DFT results

When In4P2NSb in #25 is calculated with DFT (r2SCAN), the E_form is -0.1 eV atom⁻¹.
When Ni2InBi in #99 is calculated with DFT (LDA), the E_form is 0.1 eV atom⁻¹.
As measured, Mo2C (phase not stated) has a formation enthalpy of -10.9 kcal/mol (298 K). When dimolybdenum carbide in #62 is calculated with DFT-PBEsol, the E_form is -0.2 eV atom⁻¹.
When BeCu2PbSe4 in #121 is calculated with PET-OMAD-S (machine-learned potential), the E_form is -0.3 eV atom⁻¹.